First-principles data

r2SCAN-D4//ωB97X-D3(BJ) run on reactant complex of the gas-phase ligand exchange SiH(CH3)2(N(CH3)2) + Al(CH3)3 → Si(CH3)3(N(CH3)2) + AlH(CH3)2, singlet state (remark: not checked against measurements) finished: enthalpy relative to the separated reactants at 298 K = -97.6 kJ mol⁻¹
RPBE on r2SCAN geometries run on NiAl (No. 221), Ir impurity, chemical potentials bounded by the elemental phases or spontaneous vacancy formation, competing compounds not considered (remark: the same calculation in r2SCAN missed its lab check) finished: equilibrium activation energy Q for diffusion via Ni vacancies in the Ni-rich limit, measured from its lowest-energy site = 4.12 eV, Al-rich equilibrium activation enthalpy of diffusion via V_Ni, with its most stable site as the zero of energy = 3.08 eV
r2SCAN ΔSCF on HSE06 geometries run on monoclinic HfO2(001) on amorphous SiO2, O atom (bonded to 1 Si at 1.80 Å and 2 Hf at 2.03 to 2.12 Å; 3.4 Å from the defect's centre; at the interface) at an O vacancy (charge -2; 3.4 Å into the monoclinic HfO2 from the interface) in a stack (remark: atoms' shifts narrowly missed their lab check; one small model of the interface) finished: O 1s binding energy shift with respect to the average peak position within the monoclinic HfO2 without the defect = -0.76 eV
HSE06 hybrid DFT run on amorphous Al2O3 on amorphous InGaZn4O7, O atom (bonded to 3 Zn at 2.00 to 2.07 Å and 1 In at 2.17 Å; 6.0 Å from the defect's centre; 6.9 Å into the amorphous InGaZn4O7 from the interface) at N on O's site with added H (charge +3; spin moment 1 μB; 5.8 Å into the amorphous InGaZn4O7 from the interface) in a stack (remark: one small model of the interface; includes a wider rearrangement of the stack; atoms move off their sites) finished: q_O (IAO, ground state) = -1.22 e
r2SCAN+rVV10 run on borophosphosilicate glass with three B and two P to 14 Si (modelled as Si28B6P4O75), reaction Si-O + HBr → Si-Br + H-O of one molecule with one Si-O bond, at one 1.63 Å bond picked as typical, with the attacked Si bonded to 4 O, and the leaving O to 2 Si at an angle of 141° to the bond, in the product (remark: the glass is a bond-switching model) finished: net Bader charge of the silicon atom under attack = 3.14 e, Bader charge of the leaving oxygen = -1.47 e, net Bader charge on the reacting molecule's Br = -0.68 e, q_Bader(transferred H) = 0.65 e
G0W0@ωB97X-D3(BJ)//ωB97X-D3(BJ) run on gaseous WOF4, name: tetrafluorooxotungsten (remark: not checked against measurements) finished: ionisation energy of occupied level 13, counted from the highest, degenerate levels grouped = 37.8 eV
HSE06 hybrid DFT run on A-La2O3, (v(O) + N(O)) complex, charge 0, spin 1/2, on the O site with 6 La at a mean 2.73 Å and the O site with 4 La at a mean 2.39 Å, about Cs symmetry, nucleus: La with 1 N at 2.33 Å and 5 O at 2.33 to 2.84 Å, 4.09 Å from the atom with the most spin, mean of 2 alike (remark: the isotropic part lacks core polarization) finished: isotropic HFCC for lanthanum-139 = 108 MHz, b(¹³⁹La) (A∥ = a_iso + 2b) = 18.4 MHz
r2SCAN on r2SCAN+rVV10 geometries run on amorphous phase of Si2N2O, reaction Si-N + HCl → Si-Cl + H-N of one molecule with one Si-N bond, one representative 1.76 Å bond, attacked Si coordinated by 1 O and 3 N, leaving N by 3 Si at 134° and 139° to that bond (remark: not checked against measurements; a learned potential made the glass) finished: relative energy ΔE of the reactant complex (free gas + empty glass = 0) = 2.68 eV
RPBE ΔSCF on r2SCAN+rVV10 geometries run on adsorbate-free Co (0001) facet, surface Co atom (bonded to 9 Co, and to Si of the adsorbate; level with the adsorbate-free surface's top heavy atom) beside reacted SiI4 (split into Si (on Co) and 4 × I (on Co)), adsorbate coverage of 1.19 per nm² (remark: its lab check passed, but had no case like this; its calibration, in a metal, may not carry over; other products may be lower; about the mean of a spin-split line) finished: Co 2p3/2 binding energy (referenced to the Fermi level, calibrated to one measured line) = 778.19 eV
RPBE at r2SCAN's lattice run on hexagonal GaN, (v(N) + S(N)) complex, charge +1, C1 symmetry, local vibrational mode: the 3rd highest of 3, in a phonon gap (remark: its lab check passed, but had no case like this) finished: harmonic wavenumber ν̃ = 364 cm-1
PBE0-D3(BJ)/SMD//B3LYP-D4 run on the aqueous cleavage of the Ga-O bond of Ga(OH)2(H2O)-OSi(OH)3 (a cluster model of a silicate of Ga) by HCl, 3 further explicit waters, etchant at 1 mol/L, its parts already together, a path on which the metal first binds the new group (remark: this method missed its lab check; includes the metal's uptake of water; the metal may hold too few waters; forms with a further bridge, which can be much lower, were left out) finished: Gibbs free energy of the reactant complex relative to the separated reactants at 25 °C = -23.5 kJ mol⁻¹
ωB97M-V/SMD//B3LYP-D4 run on water attack on the SiN_x model cluster Si(NH2)3-NH2 in the aqueous phase with rupture of the Si–N bond, in neat water with 6 additional explicit waters, associative route (remark: this method missed its lab check; the change with temperature is unreliable; ωB97M-V's Si-N barriers are far below those from measured etch rates) finished: free energy of activation ΔG_act (80 °C, max. rise from reactants or any prior minimum) = 80.2 kJ mol⁻¹, log10 of the Eyring rate constant per bond (s⁻¹) in pure water at 80 °C = 1.0, free energy of activation ΔG_act (160 °C, max. rise from reactants or any prior minimum) = 94.0 kJ mol⁻¹, log10 of the Eyring rate constant per bond (s⁻¹) in pure water at 160 °C = 1.6
ωB97X-D3(BJ) run on gaseous Si(OMe)3(dmae)⁺, doublet, cation of: (2-dimethylaminoethoxy)trimethoxysilane finished: largest O–Si–O bond angle = 115 degrees
DFT (PBEsol) run on clean ZnO(10-10) (wurtzite), band of the symmetric Hf-O stretch of O bonded to Hf and three Zn (mixed with the Zn-O stretch of O bonded to Hf and three Zn; one mode per cell) at the reacting site after the step HfCl4 → HfCl3* + Cl*, cell area 1.3 nm² (remark: not checked against measurements; the product may have lower forms) finished: infrared intensity I⊥ (per cell, field perpendicular to the surface plane) = 45 km/mol
rev-vdW-DF2 run on Q³ α-cristobalite SiO2(101) surface (4.9 SiOH nm⁻²), band of the bend of CH bonded to two C and Hf (mixed with the C-C stretch of CH bonded to two C and Hf; the 4th highest in wavenumber of 6 such; 2 modes per cell) at the reacting site before the step O-Hf(C5H5)(NMe2)(OH)* + H2O → O-Hf(C5H5)(OH)2* + HNMe2 (earlier: HfCp(NMe2)3 binds at O-H and loses NMe2 as HNMe2, then H2O replaces the grafted group's NMe2 with OH, releasing HNMe2), cell area 1.6 nm² (remark: such values missed their lab check in r2SCAN+rVV10) finished: mean harmonic wavenumber weighted by IR intensity = 1005 cm-1
rev-vdW-DF2 run on NH* + * → H* + N* on Ir(100), with * a surface site finished: N–H distance in the transition state, breaking bond = 1.43 angstrom, transition-state imaginary-mode wavenumber with immobile slab atoms, sign dropped = 1211 cm-1, net Bader charge of the adsorbate at the transition state = -0.60 e, ΔE_ZPE‡ for the forward reaction = -0.20 eV
r2SCAN meta-GGA run on gallium zinc oxide (amorphous, 5 Ga per 1 Zn), Ga atom (bonded to 5 O; to 4 O without the defect; 1.77 Å from the defect) at an O vacancy (charge +2; the missing O was bonded to 3 Ga; nearest metals Ga at 1.8 Å, Ga at 2.0 Å, Ga at 2.4 Å, Ga at 3.2 Å and Ga at 3.2 Å) (remark: not checked against measurements; a learned potential made the glass; without the cell's charged background, about 0.2 eV higher per unit of positive charge; with the core hole its sign may differ) finished: Ga 1s XPS binding energy shift (initial-state approximation) referenced to the mean of all Ga sites in the defect-free film = -0.07 eV, change in the atom's initial-state Ga 1s binding energy on introducing the defect = 0.00 eV
DD-RSH-CAM run on luzonite-type Ga3AlAs4, Au(Ga), chemically ordered alloy finished: E_ZPL (electron capture, initial charge -1) = 1.06 eV, Franck–Condon relaxation energy on electron trapping by the -1 charge state = 0.18 eV, avg. phonon energy (e⁻ capture at q = -1) = 24 meV, lower-bound Huang-Rhys factor for capture of an electron by the defect with charge -1 = 7.5, classical electron capture barrier for charge state -1 = 1.09 eV, peak emission energy Eem for electron capture at charge -1 (if radiative) = 0.88 eV
RPBE on rescaled r2SCAN geometries run on CoSi (No. 198), substrate-free layer, 1.86 nm thick, parallel to the (110) plane, 36 atomic layers thick, Si termination on both surfaces, each cut 0.58 Å above the underlying Co/Si plane (remark: not checked against measurements) finished: energy ΔE above the bulk crystalline phase (T = 0 K) = 0.133 eV per atom, excess energy per unit nominal surface area at 0 K = 1.83 J/m2
RPBE on r2SCAN+rVV10 geometries run on Pb single atom on a free-standing 1H-WS2 monolayer with a single O-for-S substitution in the top S layer (remark: not checked against measurements; assumes that the spin changes freely) finished: crossing barrier from the upper face to the lower face, with the landed adatom as initial state = 8.67 eV, bottom-to-top penetration barrier (Eb) from the as-landed adsorbed state = 8.78 eV
DFT-LDA run on rock-salt ZnS doped with 25 at.% Mg (cation basis), stress-free, Zn36Mg12S48 SQS supercell, one configuration (remark: the same calculation in HSE06 missed its lab check) finished: calculated band gap Eg (counting any defect levels) = 0.37 eV
DD-PBE0 on HSE06 geometries run on rutile TiO2, Mo(Ti), charge +1, spin 1/2, about Cs symmetry, nucleus: O with 3 Ti at 1.95 Å, 5.44 Å from the atom with the most spin, mean of 2 alike (remark: its structure isn't quite that of the measured centre) finished: isotropic hyperfine interaction with the oxygen-17 nucleus = -2.27 MHz, uniaxial hyperfine constant b of the oxygen-17 nucleus (A∥ = a + 2b) = -0.05 MHz, e²qQ/h for ¹⁷O = 1.41 MHz, spin density integrated over the atom's Voronoi cell = 0.000 electrons
r2SCAN meta-GGA run on cubic Sc2O3, Ir(Sc), substitutional site 8a, coordination number 6 with O ligands, mean bond length at the site 2.12 Å (remark: the spin is unsure) finished: no. of unpaired e⁻ (charge +3) = 3, no. of unpaired e⁻ (charge +2) = 2, no. of unpaired e⁻ (charge +1) = 1, no. of unpaired e⁻ (charge 0) = 0.0, no. of unpaired e⁻ (charge -3) = 1, no. of unpaired e⁻ (charge -4) = 0.0
r2SCAN meta-GGA run on a-InGaZnO (In:Ga:Zn = 3:2:1), Ga atom (bonded to 4 O; 3.77 Å from the defect) at an O vacancy holding one H (charge +1; as H on metal; the missing O was bonded to 1 In, 1 Ga and 1 Zn; nearest metals Ga at 1.8 Å, Zn at 1.9 Å, In at 2.3 Å, Ga at 3.2 Å and Ga at 3.5 Å) (remark: such values missed their lab check; a learned potential made the glass) finished: C_Q(⁷¹Ga) = -18.2 MHz, EFG tensor asymmetry = 0.32